Calculated properties

At the GGA-PBEsol level, BaAl2SnO6 (#148) shows an E_form of -2.65 eV per atom.
At the GGA-PBEsol level, Al4NPAs2 (#82) shows an E_form of -0.61 eV per atom.
At the mBEEF level, AgSbSe3 (#63) shows an E_form of 0.01 eV per atom.
According to r²SCAN, Sc2AgZn (P4/mmm) has an E_form of -0.36 eV per atom.